Formula; Space group; System; Method; Remark; Result
VS2 (vanadium disulfide); R-3m; -; OFR2; -; D(E) averaged from about 0.4 eV below to about 0.4 eV above EF 0.611 states/eV per atom
Ge2Pd2SeTe; P2_1; -; r²SCAN+rVV10; -; D(E) averaged from about 0.4 eV below to about 0.4 eV above EF 0.260 states/eV per atom
Mg-Hf-Pt-Zn compound MgHfPtZn; F-43m; -; PBEsol; -; D(E) averaged from about 0.4 eV below to about 0.4 eV above EF 0.393 states/eV per atom
zirconium molybdenum nitride (ZrMoN2); P3m1; -; LAK; -; D(E) averaged from about 0.4 eV below to about 0.4 eV above EF 0.554 states/eV per atom
titanium cobalt selenide (Ti4CoSe8); C2/m; -; LDA; -; "D(E) averaged from about 0.4 eV below to about 0.4 eV above EF 0.534 states/eV per atom; spin polarisation of the electronic states near the Fermi level -8.53 %; largest local magnetic moment (spin contribution) 0.822 μ_B"
Fe2Co2Pd4As3P; Fmm2; -; PBEsol; -; D(E) averaged from about 0.4 eV below to about 0.4 eV above EF 0.846 states/eV per atom
In (indium); R-3m; -; PBEsol; -; D(E) averaged from about 0.4 eV below to about 0.4 eV above EF 0.406 states/eV per atom
lanthanum lead oxide (La5Pb2O12); C2/m; -; PBEsol; -; D(E) averaged from about 0.4 eV below to about 0.4 eV above EF 0.918 states/eV per atom
BaCdLaSrTe4; Imma; 100% unlike-species pairs, Imma ordering; HSEsol; -; D(E) averaged from about 0.4 eV below to about 0.4 eV above EF 0.477 states/eV per atom
Mg-Ta-Pt-Au compound MgTaPtAu; I-4m2; -; LAK; -; D(E) averaged from about 0.4 eV below to about 0.4 eV above EF 0.539 states/eV per atom
hafnium zirconium niobium sulfide (Hf2Zr2NbS10); P3m1; under 1 GPa; r²SCAN+D3(BJ); -; D(E) averaged from about 0.4 eV below to about 0.4 eV above EF 0.193 states/eV per atom
YZnPb; P63/mmc; -1.5% biaxial strain in the (11-20) plane; r²SCAN+rVV10+SOC; -; "D(E) averaged from about 0.4 eV below to about 0.4 eV above EF 0.169 states/eV per atom; energy difference ΔE with respect to the unstrained lattice 4.368 meV/atom; average of the two in-plane principal stresses (tension taken as positive) -2.030 GPa"
ZrTiMn2Co2; Pc; -; LDA; doubtful: the cells may be in different spin or electronic states, so their differences needn't come from the stated change; "D(E) averaged from about 0.4 eV below to about 0.4 eV above EF 1.355 states/eV per atom; spin polarisation of the electronic states near the Fermi level 0.80 %; largest local magnetic moment (spin contribution) 0.232 μ_B"
Mn-Nb-In compound Mn3NbIn8; P3m1; under 10 GPa; r2SCAN; -; "D(E) averaged from about 0.4 eV below to about 0.4 eV above EF 0.366 states/eV per atom; spin polarisation of the electronic states near the Fermi level -7.03 %; largest local magnetic moment (spin contribution) 4.050 μ_B"
Sr3FeRuO8; R3m; -; MS0; -; "D(E) averaged from about 0.4 eV below to about 0.4 eV above EF 0.290 states/eV per atom; spin polarisation of the electronic states near the Fermi level -19.94 %; largest local magnetic moment (spin contribution) 2.794 μ_B"
InSb (indium(III) antimonide); Pmna; ε_[001] = +3%, uniaxial; v2-sregTM; -; D(E) averaged from about 0.4 eV below to about 0.4 eV above EF 0.548 states/eV per atom